SrThCu2Ge2N2 (space group P4mm) was studied in r2SCAN, where its modulus of elasticity in shear equals 64 GPa and its Young's modulus equals 163 GPa.
HfTi3N4 (space group P63/mmc) was studied in r2SCAN, where its formation energy from the elements equals -1.87 eV atom⁻¹.
Within r2SCAN, HfCoSi (space group No. 62) is found to have an rms Fermi velocity of 2.13 10⁵ m/s, an a-axis plasma energy ħω_p of 1.80 eV, a plasma frequency along the b axis of 1.85 eV and an intraband plasma frequency for c-axis polarisation of 1.91 eV.
Within r2SCAN, MnFe3As4 (space group No. 6) is found to have a computed Eg of 0.00 eV.
Within r2SCANh, UO3 (space group Pm-3m) is found to have a total magnetic moment per atom of 0.00 μB per atom.
Within r2SCAN+rVV10, Ba6PtBi2 (space group Immm) is found to have a formation energy from the elements of -0.80 eV atom⁻¹.
Bi2Si2O7 (space group No. 12) was studied in HSE06, where its computed Eg^dir equals 3.54 eV.
Bi2NiO6 (space group No. 136) was studied in r2SCAN+U, where its formation energy from the elements equals -1.06 eV atom⁻¹.
Within r2SCAN, Sc4PtSb4 (space group No. 215) is found to have a modulus of elasticity in shear of 31 GPa and a Young's modulus of 82 GPa.
In2S3 (space group No. 206) was studied in r2SCAN+rVV10, with faces that a learned potential relaxed and DFT didn't, where its nanoparticle formation energy ΔEf at a size of 5 nm, using slab models relaxed only with a machine-learned interatomic potential equals -0.637 eV atom⁻¹.
Within r2SCAN+rVV10, Ti2VW (space group No. 225) is found to have a formation energy from the elements of 0.04 eV atom⁻¹.
Within r2SCAN, the (041) VCoNi2 surface (space group No. 63) is found to have a WF of 4.82 eV.
Within r2SCAN, Hf7Mo9Si8 (space group Pm) is found to have a density of 9.98 g/cm³, a decomposition energy ΔEd (compound minus competing phases) of 31 meV atom⁻¹, a cohesive energy of 6.19 eV atom⁻¹ and a density of states at the Fermi level of 0.50 per eV per atom.
Co3Ni2Al4Si2 (space group Immm) was studied in r2SCAN (remark: the magnetic order is undecided), where its maximum local moment m_max equals 0.93 μB, its saturation magnetisation μ_0M_s equals 0.00 T, its spin polarization ratio at the Fermi energy (absolute value) equals 0.00 % and its energy change from FM to the most stable non-FM ordering equals -1 meV per magnetic atom.
Within PBEsol, Cu3Ta2O8 (space group No. 2) (remark: the magnetic order is undecided) is found to have a maximum local moment m_max of 0.57 μB, a saturation magnetisation μ_0M_s of 0.08 T and an energy change from FM to the most stable non-FM ordering of -22 meV per magnetic atom.
Within r2SCAN, the (0001) D019 Co3Pt surface is found to have a surface energy per unit area of 2.10 J/m^2.
The point defect V_{C}^0 in Ta5NbC6 (space group No. 12) (C-rich) was studied in r2SCAN, where its energy of formation equals 0.45 eV.
Within r2SCAN+U, BeNiAl4O8 (space group No. 36) is found to have a maximum local moment m_max of 1.66 μB, a saturation magnetisation μ_0M_s of 0.00 T and an energy change from FM to the most stable non-FM ordering of -4 meV per magnetic atom.
Within r2SCAN+rVV10, the point defect V_{Bi}^0 in NaBiS2 (space group No. 92) is found to have a total magnetic moment difference (cell with one vacancy minus perfect cell) of 0.00 μB.
Ra2CdO3 (space group No. 36) was studied in G0W0 from r2SCAN, where its computed G₀W₀ quasiparticle band gap equals 2.56 eV.
Within r2SCAN, KSbTe3O12·H2O (space group No. 1) is found to have a computed Eg^dir of 0.37 eV.
Within r2SCAN, the (001) surface of ThZr2N4 (space group Cmcm) is found to have a surface energy per unit area of 1.55 J/m^2.
the (110) Be4Ga4SbAs3Te4 surface (space group No. 17) was studied in r2SCAN+rVV10, where its surface energy per unit area equals 0.66 J/m^2.
Within evGW0 from r2SCAN, RbScAl4CTeSe5 (space group No. 8) is found to have an evGW0 direct band gap of 2.75 eV.